Relaxed structures from a DFT study of SiH3 adsorbed on Co/Si-terminated CoSi(100) precovered with 0.6 iPr-dad per nm²

They can include metastable forms and reference structures, such as a clean host or a free molecule. Learned potentials proposed many of the starting structures, and made any amorphous part.

A slab (C8Co64H19N2Si65), relaxed in rev-vdW-DF2 with the first 64 atoms held:
158
Lattice="12.4992 0 0 0 12.4992 0 0 0 25" pbc="T T F"
Co 0 2.219 6
Co 6.25 2.219 6
Co 3.125 5.344 6
Co 9.374 5.344 6
Co 0 8.469 6
Co 6.25 8.469 6
Co 3.125 11.594 6
Co 9.374 11.594 6
Si 0.983 0 6.055
Si 7.232 0 6.055
Si 4.107 3.125 6.055
Si 10.357 3.125 6.055
Si 0.983 6.25 6.055
Si 7.232 6.25 6.055
Si 4.107 9.374 6.055
Si 10.357 9.374 6.055
Si 4.687 0.58 6.874
Si 10.937 0.58 6.874
Co 2.468 1.562 6.929
Co 8.718 1.562 6.929
Si 1.562 3.704 6.874
Si 7.812 3.704 6.874
Co 5.593 4.687 6.929
Co 11.842 4.687 6.929
Si 4.687 6.829 6.874
Si 10.937 6.829 6.874
Co 2.468 7.812 6.929
Co 8.718 7.812 6.929
Si 1.562 9.954 6.874
Si 7.812 9.954 6.874
Co 5.593 10.937 6.929
Co 11.842 10.937 6.929
Co 4.687 2.468 8.21
Co 10.937 2.468 8.21
Co 1.562 5.593 8.21
Co 7.812 5.593 8.21
Co 4.687 8.718 8.21
Co 10.937 8.718 8.21
Co 1.562 11.842 8.21
Co 7.812 11.842 8.21
Si 0.58 1.562 8.264
Si 6.829 1.562 8.264
Si 3.704 4.687 8.264
Si 9.954 4.687 8.264
Si 0.58 7.812 8.264
Si 6.829 7.812 8.264
Si 3.704 10.937 8.264
Si 9.954 10.937 8.264
Co 5.344 0 9.139
Co 11.594 0 9.139
Si 3.125 0.983 9.084
Si 9.374 0.983 9.084
Co 2.219 3.125 9.139
Co 8.469 3.125 9.139
Si 0 4.107 9.084
Si 6.25 4.107 9.084
Co 5.344 6.25 9.139
Co 11.594 6.25 9.139
Si 3.125 7.232 9.084
Si 9.374 7.232 9.084
Co 2.219 9.374 9.139
Co 8.469 9.374 9.139
Si 0 10.357 9.084
Si 6.25 10.357 9.084
Co 0.009 2.205 10.416
Co 6.247 2.211 10.445
Co 3.124 5.336 10.41
Co 9.389 5.342 10.41
Co 0.009 8.475 10.425
Co 6.26 8.463 10.431
Co 3.145 11.61 10.434
Co 9.373 11.578 10.439
Si 0.998 0 10.498
Si 4.109 3.113 10.512
Si 10.36 3.124 10.485
Si 7.229 6.245 10.484
Si 0.974 6.266 10.476
Si 4.106 9.374 10.49
Si 10.357 9.377 10.5
Si 7.232 12.483 10.511
Si 4.721 0.58 11.323
Si 10.942 0.561 11.294
Co 8.743 1.513 11.306
Si 1.546 3.707 11.287
Si 7.847 3.702 11.264
Co 11.849 4.673 11.292
Si 4.687 6.802 11.313
Si 10.936 6.829 11.297
Co 2.473 7.795 11.304
Co 8.731 7.778 11.299
Si 7.827 9.946 11.302
Si 1.573 9.952 11.306
Co 5.606 10.926 11.331
Co 11.872 10.915 11.314
Co 2.511 1.555 11.381
Co 5.62 4.649 11.364
Co 10.992 2.496 12.597
Co 1.564 5.637 12.583
Co 7.864 5.612 12.597
Co 4.693 8.69 12.602
Co 10.979 8.742 12.621
Co 1.635 11.871 12.631
Si 0.585 1.558 12.741
Si 3.644 4.728 12.662
Co 7.89 11.863 12.725
Si 6.856 1.607 12.758
Co 4.706 2.503 12.761
Si 6.823 7.717 12.815
Si 10.001 4.69 12.851
Si 0.609 7.816 12.859
Si 3.753 10.896 12.868
Si 10.009 10.9 12.875
Co 8.517 3.076 13.35
Co 11.581 6.222 13.405
Co 2.205 9.337 13.421
Co 8.429 9.297 13.397
Si 6.299 10.182 13.398
Co 11.605 12.456 13.4
Si 3.252 0.837 13.528
Si 9.507 0.937 13.473
Co 2.181 3.122 13.467
Si 0.065 4.105 13.46
Si 6.484 4.057 13.506
Co 5.211 6.147 13.529
Si 3.147 7.207 13.5
Si 9.466 7.189 13.461
Si 0.101 10.333 13.481
Co 5.421 12.396 13.503
C 4.655 3.09 14.764
N 5.392 4.36 14.907
Si 7.193 12.286 14.921
N 2.593 1.831 14.971
H 5.434 12.492 15.071
C 3.231 3.06 15.168
H 5.218 2.285 15.265
H 0.903 0.695 15.376
H 7.572 1.067 15.632
H 5.74 6.881 15.741
H 7.365 6.137 15.841
H 7.451 11.215 15.943
C 1.638 1.271 15.972
H 2.87 3.684 15.993
H 0.439 3.087 16.118
C 5.731 4.772 16.301
C 6.365 6.157 16.299
H 2.877 12 16.263
H 7.584 3.65 16.459
C 0.888 2.325 16.773
H 4.765 4.833 16.839
C 2.406 0.296 16.861
C 6.635 3.761 17.009
H 6.172 2.768 17.094
H 0.073 1.836 17.325
H 6.463 6.53 17.33
H 3.195 0.82 17.425
H 1.537 2.824 17.51
H 1.72 12.323 17.58
H 6.863 4.113 18.025

A slab (C8Co64H19N2Si65), relaxed in rev-vdW-DF2 with the first 64 atoms held:
158
Lattice="12.4992 0 0 0 12.4992 0 0 0 25" pbc="T T F"
Co 0 2.219 6
Co 6.25 2.219 6
Co 3.125 5.344 6
Co 9.374 5.344 6
Co 0 8.469 6
Co 6.25 8.469 6
Co 3.125 11.594 6
Co 9.374 11.594 6
Si 0.983 0 6.055
Si 7.232 0 6.055
Si 4.107 3.125 6.055
Si 10.357 3.125 6.055
Si 0.983 6.25 6.055
Si 7.232 6.25 6.055
Si 4.107 9.374 6.055
Si 10.357 9.374 6.055
Si 4.687 0.58 6.874
Si 10.937 0.58 6.874
Co 2.468 1.562 6.929
Co 8.718 1.562 6.929
Si 1.562 3.704 6.874
Si 7.812 3.704 6.874
Co 5.593 4.687 6.929
Co 11.842 4.687 6.929
Si 4.687 6.829 6.874
Si 10.937 6.829 6.874
Co 2.468 7.812 6.929
Co 8.718 7.812 6.929
Si 1.562 9.954 6.874
Si 7.812 9.954 6.874
Co 5.593 10.937 6.929
Co 11.842 10.937 6.929
Co 4.687 2.468 8.21
Co 10.937 2.468 8.21
Co 1.562 5.593 8.21
Co 7.812 5.593 8.21
Co 4.687 8.718 8.21
Co 10.937 8.718 8.21
Co 1.562 11.842 8.21
Co 7.812 11.842 8.21
Si 0.58 1.562 8.264
Si 6.829 1.562 8.264
Si 3.704 4.687 8.264
Si 9.954 4.687 8.264
Si 0.58 7.812 8.264
Si 6.829 7.812 8.264
Si 3.704 10.937 8.264
Si 9.954 10.937 8.264
Co 5.344 0 9.139
Co 11.594 0 9.139
Si 3.125 0.983 9.084
Si 9.374 0.983 9.084
Co 2.219 3.125 9.139
Co 8.469 3.125 9.139
Si 0 4.107 9.084
Si 6.25 4.107 9.084
Co 5.344 6.25 9.139
Co 11.594 6.25 9.139
Si 3.125 7.232 9.084
Si 9.374 7.232 9.084
Co 2.219 9.374 9.139
Co 8.469 9.374 9.139
Si 0 10.357 9.084
Si 6.25 10.357 9.084
Co 0.02 2.211 10.417
Co 6.263 2.228 10.426
Co 3.133 5.342 10.423
Co 9.373 5.335 10.444
Co 0.013 8.479 10.43
Co 6.257 8.46 10.425
Co 3.138 11.581 10.418
Co 9.399 11.592 10.418
Si 4.104 3.136 10.491
Si 10.359 3.13 10.475
Si 0.982 6.247 10.498
Si 7.232 6.235 10.514
Si 4.106 9.376 10.485
Si 10.363 9.378 10.501
Si 0.986 12.493 10.484
Si 7.242 12.494 10.473
Si 4.68 0.563 11.288
Si 10.964 0.569 11.296
Co 2.481 1.53 11.299
Co 8.73 1.54 11.329
Si 1.571 3.698 11.296
Si 7.837 3.705 11.331
Co 5.605 4.683 11.344
Co 11.861 4.663 11.302
Si 4.693 6.812 11.318
Si 10.947 6.819 11.302
Co 2.479 7.778 11.309
Co 8.737 7.775 11.325
Si 1.571 9.939 11.309
Si 7.828 9.953 11.284
Co 5.618 10.916 11.303
Co 11.842 10.955 11.366
Co 4.702 2.474 12.596
Co 10.942 2.456 12.556
Co 1.622 5.608 12.627
Co 4.707 8.74 12.594
Co 10.986 8.734 12.623
Co 1.612 11.853 12.597
Co 7.879 11.863 12.593
Si 6.825 1.537 12.713
Co 7.881 5.617 12.738
Si 6.818 7.861 12.734
Si 0.585 1.538 12.798
Si 3.737 10.92 12.845
Si 9.994 4.627 12.851
Si 3.736 4.669 12.887
Si 0.613 7.791 12.865
Si 10.004 10.908 12.862
Co 2.191 3.06 13.397
Si 6.295 3.977 13.445
Co 11.591 6.181 13.4
Co 2.221 9.319 13.419
Co 8.451 9.338 13.384
Co 5.339 12.451 13.399
Si 3.206 0.929 13.461
Si 9.456 0.867 13.475
Co 8.43 3.054 13.526
Si 0.077 4.041 13.454
Co 5.402 6.175 13.525
Si 3.22 7.194 13.467
Si 9.495 7.184 13.475
Si 0.101 10.305 13.49
Si 6.342 10.334 13.46
Co 11.593 12.469 13.621
Si 7.18 6.164 14.936
N 8.878 1.586 15.046
H 7.005 0.666 15.13
H 5.441 6.337 15.094
N 11.826 0.645 15.373
H 1.098 12.06 15.442
H 7.561 7.476 15.583
C 9.9 2.159 15.822
C 7.759 1.002 15.871
H 8.69 11.533 15.93
C 11.188 1.675 15.975
H 7.486 5.139 15.988
C 0.455 0.067 16.175
H 1.601 1.928 16.221
H 6.8 2.922 16.225
H 9.602 2.98 16.479
H 11.815 10.759 16.592
C 8.262 12.273 16.623
C 7.098 2.024 16.785
H 11.745 2.201 16.757
C 1.33 1.098 16.894
C 12.399 11.515 17.137
H 2.261 0.601 17.205
H 6.191 1.577 17.218
H 7.425 11.796 17.156
H 9.032 0.05 17.36
H 7.752 2.325 17.617
H 0.723 11.007 17.662
H 0.862 1.51 17.8
H 11.744 11.984 17.889

A slab (C8Co64H19N2Si65), relaxed in rev-vdW-DF2 with the first 64 atoms held:
158
Lattice="12.4992 0 0 0 12.4992 0 0 0 25" pbc="T T F"
Co 0 2.219 6
Co 6.25 2.219 6
Co 3.125 5.344 6
Co 9.374 5.344 6
Co 0 8.469 6
Co 6.25 8.469 6
Co 3.125 11.594 6
Co 9.374 11.594 6
Si 0.983 0 6.055
Si 7.232 0 6.055
Si 4.107 3.125 6.055
Si 10.357 3.125 6.055
Si 0.983 6.25 6.055
Si 7.232 6.25 6.055
Si 4.107 9.374 6.055
Si 10.357 9.374 6.055
Si 4.687 0.58 6.874
Si 10.937 0.58 6.874
Co 2.468 1.562 6.929
Co 8.718 1.562 6.929
Si 1.562 3.704 6.874
Si 7.812 3.704 6.874
Co 5.593 4.687 6.929
Co 11.842 4.687 6.929
Si 4.687 6.829 6.874
Si 10.937 6.829 6.874
Co 2.468 7.812 6.929
Co 8.718 7.812 6.929
Si 1.562 9.954 6.874
Si 7.812 9.954 6.874
Co 5.593 10.937 6.929
Co 11.842 10.937 6.929
Co 4.687 2.468 8.21
Co 10.937 2.468 8.21
Co 1.562 5.593 8.21
Co 7.812 5.593 8.21
Co 4.687 8.718 8.21
Co 10.937 8.718 8.21
Co 1.562 11.842 8.21
Co 7.812 11.842 8.21
Si 0.58 1.562 8.264
Si 6.829 1.562 8.264
Si 3.704 4.687 8.264
Si 9.954 4.687 8.264
Si 0.58 7.812 8.264
Si 6.829 7.812 8.264
Si 3.704 10.937 8.264
Si 9.954 10.937 8.264
Co 5.344 0 9.139
Co 11.594 0 9.139
Si 3.125 0.983 9.084
Si 9.374 0.983 9.084
Co 2.219 3.125 9.139
Co 8.469 3.125 9.139
Si 0 4.107 9.084
Si 6.25 4.107 9.084
Co 5.344 6.25 9.139
Co 11.594 6.25 9.139
Si 3.125 7.232 9.084
Si 9.374 7.232 9.084
Co 2.219 9.374 9.139
Co 8.469 9.374 9.139
Si 0 10.357 9.084
Si 6.25 10.357 9.084
Co 0.005 2.203 10.426
Co 6.247 2.22 10.441
Co 3.132 5.33 10.423
Co 9.4 5.359 10.439
Co 0.001 8.461 10.443
Co 6.259 8.457 10.414
Co 3.143 11.606 10.42
Co 9.374 11.589 10.413
Si 0.976 0 10.488
Si 7.228 0.017 10.481
Si 4.106 3.117 10.512
Si 10.358 3.116 10.495
Si 0.981 6.242 10.486
Si 7.247 6.251 10.493
Si 4.109 9.378 10.48
Si 10.359 9.357 10.517
Si 4.7 0.594 11.303
Si 10.947 0.562 11.319
Co 8.738 1.544 11.307
Co 2.473 1.556 11.335
Si 1.566 3.679 11.312
Si 7.827 3.698 11.306
Co 11.861 4.646 11.299
Co 5.619 4.654 11.322
Si 4.694 6.824 11.277
Si 10.969 6.828 11.314
Co 2.491 7.775 11.294
Si 1.591 9.936 11.271
Si 7.8 9.961 11.289
Co 5.6 10.921 11.285
Co 8.755 7.81 11.379
Co 11.859 10.889 11.366
Co 10.99 2.477 12.63
Co 1.595 5.596 12.597
Co 7.872 5.619 12.617
Co 4.737 8.744 12.595
Co 1.59 11.838 12.586
Co 7.814 11.889 12.594
Co 4.755 2.517 12.735
Si 3.704 4.725 12.75
Si 6.831 7.808 12.739
Si 9.896 10.979 12.676
Si 0.645 7.784 12.845
Co 10.966 8.736 12.762
Si 3.753 10.912 12.843
Si 0.585 1.497 12.861
Si 6.878 1.554 12.868
Si 10.01 4.66 12.875
Si 3.175 0.842 13.405
Co 8.473 3.085 13.417
Co 5.337 6.217 13.374
Co 11.624 6.181 13.405
Co 2.266 9.305 13.374
Co 5.314 12.47 13.408
Si 9.429 0.964 13.493
Co 2.259 3.024 13.516
Si 0.094 4.048 13.454
Si 6.372 4.085 13.481
Si 9.484 7.076 13.519
Si 3.23 7.184 13.461
Co 8.434 9.373 13.473
Si 0.216 10.28 13.491
Si 6.31 10.35 13.453
Co 11.486 12.409 13.495
C 10.93 9.274 14.78
Si 4.031 2.954 14.939
N 11.696 10.512 14.945
N 8.83 8.075 14.971
H 2.298 3.158 15.09
C 9.5 9.282 15.172
H 11.457 8.436 15.281
H 7.129 6.956 15.376
H 4.42 4.236 15.64
H 1.112 12.364 15.827
H 11.939 0.488 15.929
H 4.313 1.881 15.953
C 7.869 7.527 15.971
H 9.158 9.918 15.997
H 6.688 9.354 16.112
H 9.096 5.75 16.268
H 1.582 9.906 16.252
C 12.129 10.854 16.328
C 0.162 12.281 16.376
C 7.129 8.59 16.77
C 8.626 6.546 16.865
H 0.301 8.828 16.866
C 0.667 9.865 16.868
H 11.217 10.797 16.953
H 6.31 8.109 17.323
H 0.339 0.088 17.418
H 9.412 7.066 17.436
H 7.783 9.085 17.504
H 7.933 6.076 17.578
H 0.937 10.125 17.902

A slab (C8Co64H19N2Si65), relaxed in rev-vdW-DF2 with the first 64 atoms held:
158
Lattice="12.4992 0 0 0 12.4992 0 0 0 25" pbc="T T F"
Co 0 2.219 6
Co 6.25 2.219 6
Co 3.125 5.344 6
Co 9.374 5.344 6
Co 0 8.469 6
Co 6.25 8.469 6
Co 3.125 11.594 6
Co 9.374 11.594 6
Si 0.983 0 6.055
Si 7.232 0 6.055
Si 4.107 3.125 6.055
Si 10.357 3.125 6.055
Si 0.983 6.25 6.055
Si 7.232 6.25 6.055
Si 4.107 9.374 6.055
Si 10.357 9.374 6.055
Si 4.687 0.58 6.874
Si 10.937 0.58 6.874
Co 2.468 1.562 6.929
Co 8.718 1.562 6.929
Si 1.562 3.704 6.874
Si 7.812 3.704 6.874
Co 5.593 4.687 6.929
Co 11.842 4.687 6.929
Si 4.687 6.829 6.874
Si 10.937 6.829 6.874
Co 2.468 7.812 6.929
Co 8.718 7.812 6.929
Si 1.562 9.954 6.874
Si 7.812 9.954 6.874
Co 5.593 10.937 6.929
Co 11.842 10.937 6.929
Co 4.687 2.468 8.21
Co 10.937 2.468 8.21
Co 1.562 5.593 8.21
Co 7.812 5.593 8.21
Co 4.687 8.718 8.21
Co 10.937 8.718 8.21
Co 1.562 11.842 8.21
Co 7.812 11.842 8.21
Si 0.58 1.562 8.264
Si 6.829 1.562 8.264
Si 3.704 4.687 8.264
Si 9.954 4.687 8.264
Si 0.58 7.812 8.264
Si 6.829 7.812 8.264
Si 3.704 10.937 8.264
Si 9.954 10.937 8.264
Co 5.344 0 9.139
Co 11.594 0 9.139
Si 3.125 0.983 9.084
Si 9.374 0.983 9.084
Co 2.219 3.125 9.139
Co 8.469 3.125 9.139
Si 0 4.107 9.084
Si 6.25 4.107 9.084
Co 5.344 6.25 9.139
Co 11.594 6.25 9.139
Si 3.125 7.232 9.084
Si 9.374 7.232 9.084
Co 2.219 9.374 9.139
Co 8.469 9.374 9.139
Si 0 10.357 9.084
Si 6.25 10.357 9.084
Co 6.258 2.236 10.421
Co 12.498 2.209 10.412
Co 3.13 5.327 10.426
Co 9.385 5.343 10.419
Co 0.029 8.481 10.445
Co 6.247 8.456 10.44
Co 9.38 11.584 10.413
Si 7.23 0.005 10.483
Si 4.104 3.127 10.502
Si 10.349 3.139 10.475
Si 0.978 6.238 10.487
Si 7.234 6.249 10.486
Si 4.107 9.369 10.508
Si 10.375 9.379 10.487
Co 3.13 11.586 10.452
Si 0.988 12.484 10.518
Si 4.72 0.569 11.283
Si 10.921 0.584 11.288
Co 8.72 1.55 11.291
Si 1.566 3.671 11.315
Si 7.811 3.704 11.301
Co 11.85 4.666 11.308
Si 4.692 6.833 11.292
Si 10.946 6.819 11.307
Co 2.495 7.785 11.282
Co 8.756 7.789 11.293
Si 7.814 9.945 11.284
Si 1.593 9.961 11.313
Co 5.612 10.889 11.317
Co 2.496 1.514 11.373
Co 5.58 4.702 11.36
Co 11.881 10.936 11.374
Co 4.735 2.491 12.619
Co 10.932 2.512 12.585
Co 1.567 5.564 12.61
Co 7.857 5.612 12.601
Co 10.981 8.744 12.613
Co 7.864 11.875 12.59
Si 0.516 1.6 12.671
Si 9.952 10.934 12.733
Si 6.871 1.566 12.848
Si 6.911 7.764 12.782
Co 4.748 8.683 12.75
Co 1.595 11.864 12.77
Si 3.695 4.6 12.86
Si 9.975 4.689 12.852
Si 0.602 7.784 12.857
Si 3.775 10.916 12.869
Co 8.448 3.1 13.414
Co 11.572 6.206 13.425
Si 3.093 7.099 13.358
Co 2.237 9.29 13.396
Co 8.468 9.332 13.384
Co 5.401 12.442 13.382
Si 3.357 0.913 13.507
Si 9.433 0.98 13.459
Co 2.094 3.017 13.515
Si 0.024 4.07 13.5
Si 6.336 4.078 13.489
Co 5.313 6.2 13.525
Si 9.462 7.207 13.48
Si 0.104 10.205 13.514
Si 6.374 10.323 13.476
Co 11.552 12.497 13.471
C 1.545 12.423 14.777
N 2.297 1.176 14.934
Si 5.062 7.946 14.963
N 11.953 11.203 14.969
H 5.399 6.234 15.103
C 0.115 12.417 15.169
H 2.082 11.601 15.29
H 10.261 10.071 15.377
H 6.238 8.473 15.744
H 4.229 3.006 15.849
H 2.567 3.665 15.882
H 3.907 8.044 15.928
H 12.266 0.548 15.996
C 10.996 10.65 15.97
H 9.798 12.466 16.107
H 4.62 0.526 16.319
C 2.697 1.536 16.326
H 12.238 8.884 16.272
C 3.259 2.951 16.366
C 10.246 11.708 16.767
C 3.694 0.536 16.919
H 1.764 1.512 16.922
C 11.763 9.679 16.867
H 3.296 12.01 16.95
H 9.432 11.222 17.322
H 3.404 3.272 17.408
H 0.048 10.208 17.432
H 10.896 12.211 17.499
H 11.076 9.206 17.584
H 3.952 0.827 17.948
